Formula  System  Theory  Remark  Result
amorphous Si₃N₄ film surface with NH₂ and NH site densities of 4.3 and 4.3 nm⁻², respectively  reaction N-H* + Hf(NEtMe)4 → N-Hf(NEtMe)3* + HNEtMe (Hf(NEtMe)4 = tetrakis(ethylmethylamido)hafnium) at a full inhibitor layer of acetic acid (bound by AcOH + NH2* → C2H3O2* + NH3; 4.3 per nm²), 1.16 nm² cell, gas at 10 Pa  transition-state theory on ωB97M-V//r2SCAN+rVV10  not checked against measurements; crowded by its periodic images; its edge-sharing tetrahedra may be unusually reactive; one patch of a glass that a learned potential made; the slab has a lower form; with estimated vibrations  log10 of the net rate per site in s⁻¹ at 150 °C, ignoring competing reactions -16.9; log10 of the net rate per site in s⁻¹ at 250 °C, ignoring competing reactions -15.0; log10 of the net rate per site in s⁻¹ at 350 °C, ignoring competing reactions -13.7
amorphous SiO₂ film surface with an areal OH density of 4.1/nm²  reaction C5H15N2Si* + H* → CH4 + C4H12N2Si* at a full inhibitor layer of tris(dimethylamino)(methyl)silane (bound by SiMe(NMe2)3 + H* → SiC5H15N2* + C2H7N; 1.4 per nm²), 1.45 nm² cell  transition-state theory on ωB97M-V//r2SCAN+rVV10  r2SCAN+rVV10 missed its lab check on layers' densities and losses; one patch of a glass that a learned potential made; the saddle may be that of another motion; the slab has a lower form  log10 of the net rate per site in s⁻¹ at 150 °C, ignoring competing reactions -18.6; log10 of the net rate per site in s⁻¹ at 250 °C, ignoring competing reactions -12.3; log10 of the net rate per site in s⁻¹ at 350 °C, ignoring competing reactions -8.1; log10 of the net rate per site in s⁻¹ at 450 °C, ignoring competing reactions -5.0